Calculated properties

Calculations on a Ga atom (bonded to 4 O at 1.83 to 1.93 Å) (the lower in coupling of 2 such) in amorphous form of InGaZnO4 (non-defective cell, melt-quench realization 3) with r2SCAN with semicore states (remark: such values missed their lab check; a learned potential made the glass) yield a quadrupole interaction constant C_Q of the ⁷¹Ga nucleus of 11.9 MHz.